OH-terminated α-cristobalite SiO2(101) with 4.9 OH nm⁻² as single silanols, reaction O-GaEt2* + H2 → O-GaHEt* + C2H6 (co-reactant's ligand exchange; following O-H* + GaEt3 → O-GaEt2* + C2H6; the grafted Ga is bonded to one O and one OH of the surface), lateral cell size 1.63 nm² / HSE06-D3(BJ)//r2SCAN+rVV10 (remark: not checked against measurements) / pre-reaction adsorption energy (negative = energetically favorable) -0.09 eV / energy of reaction ΔE_r (reactants and products both separated) -0.43 eV / reaction energy from isolated reactants to adsorbed products (before desorption) -0.72 eV / gaseous product desorption energy 0.28 eV